Calculations on orthorhombic KHF2 (No. 58) with hybrid DFT (HSE06) yield a calculated band gap of 8.85 eV.
Calculations on cubic TlBH4 (No. 216) with hybrid DFT (HSE06) yield a calculated band gap of 4.83 eV.
With r²SCAN+rVV10, we obtain for Ti2WS8 (P21/m) a calculated band gap of 0.33 eV.
Calculations on Li4Zn3O5 (C2) with hybrid DFT (HSE06) yield a calculated band gap of 3.86 eV.
With DFT (LDA), we obtain for tetragonal SrRuSi (No. 129) a calculated band gap of 0.00 eV.
With hybrid DFT (HSE06), we obtain for orthorhombic Tl2BiF5 (No. 42) a calculated band gap of 4.41 eV.
With HSE06+D3, we obtain for trigonal Tl2O (No. 164) a calculated band gap of 0.70 eV.
Calculations on tetragonal LiNi2MnO4 (No. 139) with r²SCAN+U yield a calculated band gap of 0.00 eV.
Calculations on monoclinic Na2AgAuF4 (No. 10) with DFT (r2SCAN) yield a calculated band gap of 2.16 eV.
Calculations on monoclinic RaBiO2Br (No. 12) with DD-r²SCANH with spin-orbit coupling yield a calculated band gap of 5.29 eV.
Calculations on orthorhombic NaBa2O (No. 67) with r²SCAN+rVV10 yield a calculated band gap of 0.00 eV.
Calculations on triclinic ThTe2I2 (No. 2) with hybrid DFT (HSE06) yield a calculated band gap of 1.90 eV.